DFT results

At the r2SCAN+rVV10 level, Hg3AuO2Br in #9 shows a net magnetic moment μ of 0.00 μB per atom.
According to PBE, AlPO4 in #186 has a net magnetic moment μ of 0.00 μB per atom.
According to HSE06, Ba2PbTiO6 in #38 has a net magnetic moment μ of 0.00 μB per atom.
At the r2SCAN+rVV10 level, Cs2ThI4Cl2 in I4/mmm shows a net magnetic moment μ of 0.00 μB per atom.
At the r2SCAN level, MgMo2O7 in #148 shows a net magnetic moment μ of 0.00 μB per atom.
At the PBE+U level, double perovskite Ba2MnWO6 shows a net magnetic moment μ of 0.00 μB per atom.
At the HSE06 level, FeCr3S6 in R3 shows a net magnetic moment μ of 0.40 μB per atom.
According to r2SCAN, NiCrSbO6 in #102 has a net magnetic moment μ of 0.33 μB per atom.